formula, symmetry, system, method, remark, ΔQ (+1/0) [amu^½ Å], maximum displacement of any atom between the q = +1 and q = 0 geometries [angstrom]
wurtzite gallium nitride, "P63mc, #186", "beryllium–vacancy defect pair (Be_Ga–v_Ga), N↑ − N↓ equivalent to 1 μB at q = +1 and 0 μB at q = 0, higher-lying local minimum at q = 0", r2SCAN meta-GGA, the same atoms are lower as another defect, 1.55, 0.12